Calculated properties

| crystal | symmetry | system | method | remark | spin population summed over all Ge atoms [electrons] | spin population summed over all In atoms [electrons] | spin population summed over all S atoms [electrons] |
|---|---|---|---|---|---|---|---|
| diamond-cubic Ge | Fd3̄m | S_Ge-In_Ge associate, experimental lattice constants, 0 charge state, S = 1/2, approximate C_3v symmetry | DD-PBE0 on HSE06 geometries | the cell is far too small for this state; sensitive to the k-mesh | 0.94 | 0.01 | 0.05 |